DFT results

amorphous phase of InGaZnO4 (3 K/ps quench), O atom (bonded to 2 In and 1 Ga at 1.84 to 2.12 Å), quenched structure 4, no defects | DFT (r2SCAN) (remark: such values missed their lab check; a learned potential made the glass) | C_Q(¹⁷O) 5.12 MHz | η (EFG) 0.48